Task: estimate the ωB97M-V//r2SCAN+rVV10 result for the reaction B(CH3)3(g) → B(CH3)2* + CH3* (dissociative adsorption) at two neighbouring top atoms (bare C and bare C) on otherwise H-terminated diamond (111) surface (0.88 nm² supercell) (remark: r2SCAN+rVV10 missed its lab check on barriers; a spin crossing wasn't calculated; a structure isn't fully relaxed; its electronic state is in doubt).
Answer: E_TS relative to separated reactants -0.37 eV

Q: What does r2SCAN+rVV10 give for the reaction Si-Si + HBr → Si-Br + H-Si of one molecule with one Si-Si bond in amorphous SiC:H dielectric whose H atomic fraction is 42% (represented by Si₄₀C₄₄H₆₀) (search over bonds of this kind, lowest result) (remark: barely checked against measurements; the glass is a bond-switching model; probably about 0.2 eV too low, to judge by coupled cluster on molecules)?
A: The transition-state energy relative to the gas-phase molecule and pristine glass is 1.25 eV.

Task: estimate the PBE0-D3(BJ) on r2SCAN+rVV10 geometries result for the reaction Si-O + HBr → Si-Br + H-O of one molecule with one Si-O bond in amorphous silicon oxycarbide with 9% C and no H (modelled as Si42C10O64) (at one 1.63 Å bond picked as typical, with the attacked Si bonded to 4 O, and the leaving O to 2 Si at an angle of 134° to the bond) (remark: barely checked against measurements; the glass is a bond-switching model; probably about 0.2 eV too low, to judge by coupled cluster on molecules; the attacked bond doesn't fully break).
Answer: transition-state energy relative to the gas-phase molecule and pristine glass 1.87 eV and activation barrier ΔE‡ referenced to the molecule's most stable precursor state at the bond 2.31 eV

Task: estimate the HSE06-D3(BJ)//r2SCAN+rVV10 result for the reaction AlCH3(g) + H* → AlH(CH3)* (insertion in a surface bond) at a surface In atom on H-covered InN(0001) (H on three top atoms in four, 1.30 nm² cell) (remark: not checked against measurements; a carrier lies partly on the slab's underside).
Answer: E_TS relative to separated reactants -2.06 eV and reverse activation barrier E_a(rev) 0.60 eV

Task: estimate the rev-vdW-DF2//r2SCAN+rVV10 result for the reaction Pt(MeCp)Me3 → Pt(MeCp)Me2* + Me* (dissociative adsorption) on unpassivated W(110) surface (1.13 nm² supercell) (remark: r2SCAN+rVV10 missed its lab check on barriers; a barrierless path may exist; a higher saddle may lie on the way; crowded by its periodic images).
Answer: E_TS relative to separated reactants -3.70 eV and reverse activation barrier E_a(rev) 1.43 eV

Task: estimate the r2SCAN on r2SCAN+rVV10 geometries result for the reaction Ge-Se + H2O → Ge-OH + H-Se of one molecule with one Ge-Se bond in glassy GeSe₂ (at one 2.4 Å bond picked for a low product, with the attacked Ge bonded to 4 Se, and the leaving Se to 1 Se and 1 Ge at an angle of 108° to the bond) (remark: barely checked against measurements; a learned potential made the glass; probably about 0.2 eV too low, to judge by coupled cluster on molecules; a higher saddle may lie on the way).
Answer: transition-state energy relative to the gas-phase molecule and pristine glass 0.97 eV and activation barrier ΔE‡ referenced to the molecule's most stable precursor state at the bond 0.99 eV

Task: estimate the rev-vdW-DF2 on r2SCAN+rVV10 geometries result for the reaction S-S + NH3 → S-NH2 + H-S of one molecule with one S-S bond in glassy GeS₂ (bond length 2.06 Å at one typical site, S under attack bonded to 1 S and 1 Ge, leaving S to 1 S and 1 Ge, inclined 94° to the bond) (remark: barely checked against measurements; a learned potential made the glass; probably about 0.2 eV too low, to judge by coupled cluster on molecules; the highest of 2 saddles; includes a lasting rearrangement of the glass).
Answer: transition-state energy relative to the gas-phase molecule and pristine glass 1.75 eV

Q: What does r2SCAN+rVV10 give for the ligand transfer F* + Ga(CH3)3 → CH3* + GaF(CH3)2, which hands CH3 to a top In atom (originally bonded to 6 F) on InF₃(01-12) facet (1.17 nm² supercell) (remark: this method missed its lab check on barriers; a higher saddle may lie on the way; the barrier may be largely the molecule's release from another site; the saddle may be that of another motion)?
A: The transition state energy with respect to the separated reactants is -0.57 eV and the E_a,rev (from the adsorbed products) is 0.74 eV.

Task: estimate the r2SCAN on r2SCAN+rVV10 geometries result for the reaction Si-CH3 + H2S → Si-SH + CH4 of one molecule with one Si-CH3 bond in porous methylated silica glass (SiCOH) containing two CH3 groups per three Si (modeled by Si₂₇C₁₈O₄₅H₅₄) (attack on Si bonded to 3 O and 1 C, cleaving one 1.84 Å bond to C that carries 3 H and 1 Si, at 111°, 111° and 112° to that bond, site chosen for low TS energy) (remark: barely checked against measurements; the glass is a bond-switching model; probably about 0.2 eV too low, to judge by coupled cluster on molecules).
Answer: transition-state energy relative to the gas-phase molecule and pristine glass 2.30 eV and activation barrier ΔE‡ referenced to the molecule's most stable precursor state at the bond 2.45 eV

Q: What does r2SCAN on r2SCAN+rVV10 geometries give for the reaction Ga-O + HF → Ga-F + H-O of one molecule with one Ga-O bond in glassy Ga₂O₃ (one scissile bond of 1.84 Å selected for a low-lying transition state, with 4 O around the target Ga and 3 Ga around the leaving O, whose other bonds are at 94° and 118° to it) (remark: barely checked against measurements; a learned potential made the glass; probably about 0.2 eV too low, to judge by coupled cluster on molecules; the search is unsure in glasses with a metal; the attacked bond doesn't fully break)?
A: The transition-state energy relative to the gas-phase molecule and pristine glass is -0.19 eV and the activation barrier ΔE‡ referenced to the molecule's most stable precursor state at the bond is 0.12 eV.

Q: What does r2SCAN+rVV10 give for the ligand transfer O* + MoF6 → O-MoF5* + F*, which hands F to a top Ti atom (originally bonded to 5 O) on (110) face of rutile TiO₂ without adsorbates (1.15 nm² supercell) (remark: not checked against measurements; a barrierless path may exist; sensitive to the slab's thickness)?
A: The transition state energy with respect to the separated reactants is -0.40 eV and the barrier height for the reverse reaction is 1.39 eV.

Task: estimate the HSE06-D3(BJ)//r2SCAN+rVV10 result for the etch step (*N)2(*NH)SiF + Cl(g) → (*N)2SiClF + *NH• (Cl• breaking the Si-N back bond (to *NH), from the Si side) on β-Si₃N₄(0001) slab whose surface carries 6.0 F atoms and 6.0 NH species per nm² (1.50 nm² supercell) (remark: this method missed its lab check on barriers; a higher saddle may lie on the way; a lower path may exist; any barrier to the etchant's arrival is left out; semilocal DFT tends to lower or remove radicals' barriers; the saddle covers only a later part of the step; the saddle may be that of another motion; without the halogen atom's spin-orbit coupling).
Answer: transition state energy with respect to the separated reactants 4.06 eV

Task: estimate the r2SCAN on r2SCAN+rVV10 geometries result for the reaction Sn-O + H2 → Sn-H + H-O of one molecule with one Sn-O bond in glassy SnO₂ (for one representative 2.03 Å Sn–O bond, attacked Sn coordinated by 6 O, leaving O by 3 Sn, at 107° and 127° to the breaking bond) (remark: barely checked against measurements; a learned potential made the glass; probably about 0.2 eV too low, to judge by coupled cluster on molecules; the search is unsure in glasses with a metal; reducing the cations instead may be far more favourable; the attacked bond doesn't fully break).
Answer: transition-state energy relative to the gas-phase molecule and pristine glass 2.24 eV and activation barrier ΔE‡ referenced to the molecule's most stable precursor state at the bond 1.76 eV

Q: What does rev-vdW-DF2//r2SCAN+rVV10 give for the etch step (*O)3SiF + Cl(g) → (*O)2SiClF + *O• (Cl• breaking the Si-O back bond, from the Si side) on amorphous-phase SiO₂, θ(F) = 4.1 nm⁻² (four-coordinate silicon site, initial bond distances 1.56 Å to fluorine and 1.61, 1.62 and 1.63 Å to oxygen, 1.45 nm² cell) (remark: r2SCAN+rVV10 missed its lab check on barriers; one patch of a glass that a learned potential made; one site of one small amorphous model; semilocal DFT tends to lower or remove radicals' barriers; the surface is metastable, as it has a lower form; without the halogen atom's spin-orbit coupling)?
A: The transition state energy with respect to the separated reactants is 0.65 eV.

Q: What does HSE06-D3(BJ)//r2SCAN+rVV10 give for the reaction O-H* + SiHCl3 → O-SiHCl2* + HCl (first ligand exchange) on InGaZnO₄ (amorphous, OH coverage 6.9 nm⁻²) (cell area 1.16 nm²) (remark: r2SCAN+rVV10 missed its lab check on barriers; a higher saddle may lie on the way; one patch of a glass that a learned potential made)?
A: The TS energy relative to isolated reactants is -0.42 eV and the E_a,rev (from adsorbed products) is 0.86 eV.

Q: What does r2SCAN on r2SCAN+rVV10 geometries give for the reaction Si-H + HCl → Si-Cl + H2 of one molecule with one Si-H bond in amorphous Si₄₆N₃₂C₂₆H₂₈ (SiCN:H, [H] = 21 at.%) (for a single site chosen for its low-energy transition state, bond length 1.49 Å, the Si under attack bound to 1 H and 3 C and the departing H to 1 Si) (remark: barely checked against measurements; the glass is a bond-switching model; this glass's gap and easiest reactions may be those of defects; probably about 0.2 eV too low, to judge by coupled cluster on molecules)?
A: The transition-state energy relative to the gas-phase molecule and pristine glass is 1.09 eV and the activation barrier ΔE‡ referenced to the molecule's most stable precursor state at the bond is 1.03 eV.